Simulation summary

Ti2TaNbCo2Al10 [I4/mmm] by GGA-PBEsol -> volume 15 A^3/atom
MoGa [Pm-3m] by GGA-PBEsol -> volume 15 A^3/atom
NbW7 [P4/mmm], 16 GPa by HSE -> volume 15 A^3/atom
Ce2N2Cl5 [Cmmm], 1 GPa by r²SCAN -> volume 26 A^3/atom
Ti4Pt2Si3Ge [Amm2] by r²SCAN -> volume 15 A^3/atom
NaHgPS4 [I-4] by GGA-PBEsol -> volume 26 A^3/atom
W2MoCo3 [Pmm2], 6 GPa by GGA-PBEsol -> volume 13 A^3/atom
LaTlInBiSe4 [P2/m] by TM -> volume 30 A^3/atom
BaNiCl6 [R-3m], 4 GPa by BEEF-vdW -> volume 23 A^3/atom
TiCoSi [Pnma], +1% uniaxial strain along [100] by r²SCAN -> volume 13 A^3/atom
HfWV2C4 [C2/m] by BEEF-vdW -> volume 10 A^3/atom
EuCu2Si2 [I4/mmm], 16 GPa by GGA-PBEsol -> volume 14 A^3/atom